Task: estimate the DFT-PBEsol result for CrIr2Ni9 (space group P4/mmm).
Answer: mean density of states in a window of roughly ±0.4 eV centred on EF 1.608 states/eV per atom, near-EF spin polarization 12.83 %, polycrystalline shear modulus in the Voigt-Reuss-Hill approximation 115.9 GPa, isotropic Young's modulus in the Voigt–Reuss–Hill (VRH) scheme 301.6 GPa, single-crystal elastic constant C11 354.4 GPa and single-crystal elastic constant C12 206.3 GPa

Task: estimate the DFT-r2SCAN result for Sr2Cu6Sn (space group No. 12).
Answer: enthalpy of formation -0.07 eV/atom

Task: estimate the LDA+U result for CeNiSi (space group No. 109).
Answer: calculated bandgap energy 0.00 eV

Q: What does PET-OMat-S+D3(BJ) (machine-learned potential) give for Rb2LaSbTe3S (space group No. 6)?
A: The enthalpy of formation is -1.09 eV/atom.

Task: estimate the DFT-r2SCAN result for KLiNb2O6 (space group Amm2).
Answer: hole eff. mass (directional harmonic avg.) 1.578 m0

Q: What does DFT-PBEsol give for Cd5SnSe4Te2 (space group Pmm2)?
A: The average volume per atom is 24.7 Å3/atom.

Task: estimate the PBEsol+DMFT result for CaNi2Sb2O4Se2 (space group I4/mmm) (+1.2% uniaxial strain along [110]).
Answer: largest lasting magnetic moment of any d shell in the paramagnetic regime 0.128 μ_B, instantaneous d-shell moment (maximum over sites) 1.024 μ_B and quasiparticle mass renormalisation 1.369

Task: estimate the rVV10 result for TiFe2Sn (space group No. 123).
Answer: enthalpy of formation -0.15 eV/atom

Task: estimate the HISS result for NbVIr10 (space group No. 12) (on the lattice of ZrNbIr10).
Answer: mean density of states in a window of roughly ±0.4 eV centred on EF 0.451 states/eV per atom

Task: estimate the DFT-PBEsol result for MnHgF2 (space group C2/m) (+3% biaxial strain in the (001) plane) (remark: doubtful).
Answer: E(ε) − E(0) 8.981 meV per atom

Task: estimate the DFT-PBEsol result for L12 Cu3Au (space group Pm-3m) (remark: doubtful).
Answer: Fermi-surface average of vF 8.251 10⁵ m/s

Q: What does rMS-RPBEl give for Mg12Zn2In3Ga (space group No. 174) (+3% biaxial strain in the (10-10) plane, other dimensions held)?
A: The mean density of states in a window of roughly ±0.4 eV centred on EF is 0.402 states/eV per atom.

Q: What does DFT-r2SCAN give for MnAuZn6 (space group P4/mmm) (spins alternating (001) planes)?
A: The calculated bandgap energy is 0.00 eV.

Task: estimate the LDA+U result for CuTiO3 (space group No. 2).
Answer: largest local spin magnetic moment μ_spin 0.614 μ_B

Task: estimate the DFT-r2SCAN result for La2Ir3RhGe4 (space group No. 115) (at 5 GPa).
Answer: cell length a 4.253 Å, cell parameter along the c axis 10.04 Å, mass per unit volume 11.41 g/cc and average nearest-neighbor distance 2.617 Å

Q: What does DFT-HSE06 give for TaWRh4Ni2 (space group No. 5)?
A: The mean density of states in a window of roughly ±0.4 eV centred on EF is 0.441 states/eV per atom.